compound	system	theory	remark	result
amorphous indium gallium zinc oxide with an atomic ratio of In:Ga:Zn = 5:1:3	Zn atom (neighbours O at 1.89, 1.90 and 1.91 Å; nearest metal In at 3.15 Å; 2.27 Å from the defect) at an O vacancy (charge +1; the missing O was bonded to 2 In, 1 Ga and 1 Zn; nearest metals In at 2.1 Å, Zn at 2.3 Å, In at 2.6 Å, In at 3.2 Å and Ga at 3.2 Å)	LAK on r2SCAN geometries	a learned potential made the glass; it may ionize in a larger cell; this form is never the stable one in HSE06	s-orbital spin population in the atom's PAW sphere 0.004 electrons; np↑ − np↓ within the atomic PAW sphere 0.010 electrons; d-projected spin population within the atomic PAW sphere 0.013 electrons
H2O2-mediated Ge–O bond scission in the GeO2 model cluster Ge(OH)3-OGeH3 in water without cleavage of the etchant's O–O bond	3 extra explicit H2O, [etchant] = 1 M, associative pathway	ωB97M-V/C-PCM//B3LYP-D4	this method missed its lab check; the vibrations don't confirm a saddle	free energy of the Ge–O bond-forming transition state TS1 relative to the isolated reactants at 25 °C 42.3 kJ/mol
H-terminated Si(001)-(2×1) except at the reaction site	reaction Ge2H6(g) → GeH3* + GeH3* (dissociative adsorption; GeH3 goes to the Si atom and GeH3 to the As atom) at the two atoms of one dimer (bare Si and bare As), lateral cell area of 2.36 nm²	r2SCAN+rVV10	-	transition-state interatomic distance of the Ge–Si bond made in the reaction 2.54 Å; transition-state interatomic distance of the Ge–As bond made in the reaction 3.76 Å; transition-state interatomic distance of the Ge–Ge bond broken in the reaction 2.57 Å; lower bound on the imaginary frequency of the transition state 66 cm-1
a-HfO2 with a surface OH coverage of 6.7 per nm²	reaction O-H* + HfCp2Me2 → O-Hf(C5H5)Me2* + CpH (HfCp2Me2 = bis(cyclopentadienyl)dimethylhafnium) at a full inhibitor layer of butanethiol (bound by BuSH + OH* → C4H9S* + H2O; 3.3 per nm²), less one molecule per cell,, cell footprint 1.19 nm², gas pressure set to 10 Pa	transition-state theory on r2SCAN+rVV10	not checked against measurements; one patch of a glass that a learned potential made; with estimated vibrations	log10(net TOF / s⁻¹) at 150 °C, without competing reactions -7.8; log10(net TOF / s⁻¹) at 250 °C, without competing reactions -6.8; log10(net TOF / s⁻¹) at 350 °C, without competing reactions -6.1
reaction Ru(tmm)* → Ru(CH2C(CH)CH2)* + H* on Ru(10-15)	tmm: trimethylenemethane	optB88-vdW//rev-vdW-DF2	this method puts whole depositions too far uphill	reaction energy for separately adsorbed reactants and products -0.12 eV
an isolated pair of neutral He and Lu atoms	lowest electronic state found, positive if the Lu end is positive	scalar-relativistic r2SCAN	-	dipole moment with the atoms 2.4 Å apart -0.83 D; dipole moment with the atoms 2.6 Å apart -0.68 D; dipole moment with the atoms 2.8 Å apart -0.53 D; dipole moment with the atoms 3 Å apart -0.41 D; dipole moment with the atoms 3.25 Å apart -0.29 D
wurtzite Al0.67Sc0.33N with B on 16.7% of the cation sites	(0001) film at +1% biaxial strain, one quasi-random Al24Sc16B8N48 cell	HSE06 on r2SCAN+rVV10 geometries	this method missed its lab check	calculated band gap (counting any defect levels) 3.2 eV
free-standing (001) slab of polar orthorhombic (Pca21) HfO2 with 6 cation layers	1×2 slab, polar c axis, OH⁻ and H⁺ adsorbed on the positive and negative faces respectively (2 each), 2 Nd-for-Hf substitution and 1 O vacancy, counts per 52 Å² cell, dopants mid-slab	r2SCAN on r2SCAN+rVV10 geometries	not checked against measurements; the doped film is only metastable	solution energy (taking up hexagonal Nd2O3 and giving off monoclinic HfO2) -0.008 eV per Nd
clean copper (111) surface	reaction phenol → C6H5O* + H* (by C-H scission), slab cell with a surface area of 0.88 nm²	RPBE//r2SCAN+rVV10	r2SCAN+rVV10 missed its lab check on barriers	ETS − EIS, with the adsorbed state as initial state (IS) 1.32 eV; ETS relative to the separated reactants 1.96 eV
gas-phase dissociative ionization e⁻ + SiH3Ph → SiH2Ph⁺ + H + 2 e⁻	-	PBE0-D3(BJ)//ωB97X-D3(BJ)	not checked against measurements	thermochemical threshold Eth(0 K) 10.45 eV
single K atom on unsupported 1H-phase WS2 monolayer with a pore left by removing one W and its full shell of six S	relaxed adsorption geometry	r2SCAN+rVV10	-	QB(K) 0.86 e; site-projected moment of K (Hirshfeld scheme) 0.01 μ_B; net spin magnetization 1 μ_B; shortest potassium–sulfur distance 3.31 Å; shortest potassium–tungsten distance 3.96 Å
NH2/NH-terminated amorphous Si3N4 (4.3 NH2/nm², 4.3 NH/nm²)	reaction N-H* + HfCl4 → N-HfCl3* + HCl at a full inhibitor layer of 1,2,4-triazole (bound by triazole + NH2* → C2H2N3* + NH3; 3.4 per nm²), less one molecule per cell,, slab cell with a surface area of 1.16 nm²	r2SCAN+rVV10	not checked against measurements; its edge-sharing tetrahedra may be unusually reactive; one patch of a glass that a learned potential made; the slab has a lower form	ΔE, separated reactants → adsorbed products 0.27 eV; reaction energy from the separated reactants to the separated products 0.54 eV